Simulation summary

[PBE0-D3(BJ)] gas-phase reaction MoO2Cl2(py) → MoO2Cl2 + pyridine, py: pyridine: d_reactant(Mo-N), leaving ligand = 2.301 Å, total Mayer-Wiberg bond order to the leaving ligand = 0.32, relaxed force constant (1/compliance constant) of the scissile bond = 98 N/m, QTAIM charge of the leaving ligand in the reactant = 0.16 e, electronic dissociation energy to unrelaxed fragments = 138 kJ mol⁻¹